DFT results

1. KGaGeS<sub>4</sub> (space group I-4, tetragonal): r2SCAN+D3(BJ) (remark: doubtful) average electron effective mass 0.50 m0
2. CsKRb<sub>2</sub>Mg<sub>4</sub>P<sub>4</sub> (space group I4mm, tetragonal): DFT (r2SCAN) average electron effective mass 0.22 m0
3. Y<sub>2</sub>HfTiN<sub>2</sub>O<sub>4</sub> (space group C2, monoclinic): mBEEF average electron effective mass 0.87 m0
4. BaAg<sub>2</sub>HfSe<sub>3</sub>S (space group P1, triclinic): DFT-PBEsol (remark: doubtful: the cells may differ in a second way, such as a distortion that only some of them made, so their differences needn't come from the stated change) average electron effective mass 0.50 m0
5. Cd<sub>2</sub>AsAt (space group I-42d, tetragonal): r2SCAN-L average electron effective mass 0.06 m0
6. TiSiO4 (space group I-4m2): MS-PBEl (remark: doubtful) average electron effective mass 1.16 m0
7. MgHg<sub>2</sub>WN<sub>4</sub> (magnesium mercury tungsten nitride) (space group I-42m, tetragonal): DFT (r2SCAN) average electron effective mass 0.37 m0
8. Cu<sub>4</sub>Zn<sub>2</sub>SiGeS<sub>8</sub> (space group Pm, monoclinic): BEEF-vdW average electron effective mass 0.23 m0
9. Cd<sub>5</sub>SeTe<sub>4</sub> (space group I-4m2, tetragonal): DFT (r2SCAN) average electron effective mass 0.09 m0
10. Ag2SSnTe3Zn (space group Cm, No. 8): HISS average electron effective mass 0.12 m0
11. ZnHgTi2O6 (space group R3): DFT-PBEsol (remark: doubtful) average electron effective mass 1.36 m0
12. HfZr2SiO8 (space group I-42m): r2SCAN+D3(BJ) average electron effective mass 1.51 m0
13. Ba<sub>2</sub>ZrS<sub>2</sub>Te<sub>2</sub> (space group I4/mmm, tetragonal): DFT (r2SCAN) (remark: doubtful: the gap is so narrow that the bands may be inverted) average electron effective mass 0.30 m0
14. KRbI<sub>2</sub>BrCl (space group P1, triclinic): DFT (LDA) average electron effective mass 0.64 m0
15. In2S2Te (space group I41md): AK13 average electron effective mass 0.59 m0
16. RaSe<sub>2</sub> (radium selenide) (space group C2/c, monoclinic): mTASK average electron effective mass 0.32 m0
17. KNa<sub>2</sub>ZnH<sub>5</sub> (potassium sodium zinc hydride) (space group Immm, orthorhombic): r2SCAN+D4 average electron effective mass 0.37 m0
18. Ca<sub>2</sub>ZnO<sub>3</sub> (calcium zinc oxide) (space group Pnma, orthorhombic): r2SCAN+D3(BJ)-ATM average electron effective mass 0.40 m0
19. K<sub>2</sub>TeBr<sub>3</sub>Cl<sub>3</sub> (space group Cm, monoclinic): DFT (r2SCAN) (remark: doubtful) average electron effective mass 0.73 m0
20. K2PtF4Cl2 (space group I4/mmm): r2SCAN-L average electron effective mass 0.73 m0
21. TaPtGa (space group F-43m): MS2 average electron effective mass 0.19 m0
22. Al<sub>3</sub>Ga<sub>2</sub>P<sub>3</sub>Se<sub>3</sub> (space group Pmm2, orthorhombic): DFT (r2SCAN) average electron effective mass 0.40 m0
23. Fr<sub>2</sub>Rb<sub>2</sub>CuAg<sub>3</sub>Te<sub>4</sub> (space group Cm, monoclinic): SCAN+rVV10 average electron effective mass 0.07 m0
24. PbCd<sub>3</sub>Zn<sub>2</sub>Se<sub>6</sub> (lead cadmium zinc selenide) (space group Cm, monoclinic): HISS average electron effective mass 0.30 m0
25. Cu<sub>2</sub>CdSiS<sub>4</sub> (space group Pc, monoclinic): DFT (r2SCAN) average electron effective mass 0.21 m0
26. Cs<sub>2</sub>Pd<sub>2</sub>CoS<sub>4</sub> (cesium palladium cobalt sulfide) (space group Fmmm, orthorhombic): DFT (r2SCAN) average electron effective mass 0.95 m0
27. Rb2KIrCl6 (space group I4/m): hybrid DFT (HSE06) average electron effective mass 0.93 m0
28. SnSiO<sub>4</sub> (space group P222<sub>1</sub>, orthorhombic): hybrid DFT (HSE06) average electron effective mass 0.64 m0
29. Ba<sub>2</sub>AlNbO<sub>6</sub> (barium aluminum niobium oxide) (space group Fm-3m, cubic): optPBE-vdW (remark: doubtful) average electron effective mass 1.12 m0
30. Al<sub>5</sub>P<sub>3</sub>Se<sub>3</sub> (space group Pmm2, orthorhombic): optB88-vdW average electron effective mass 0.39 m0
31. Ca3MgPSbI2 (space group Pm): DFT (r2SCAN) average electron effective mass 0.44 m0
32. ZnFeP<sub>2</sub>O<sub>7</sub> (space group P1, triclinic): DFT (r2SCAN) (remark: doubtful) average electron effective mass 8.54 m0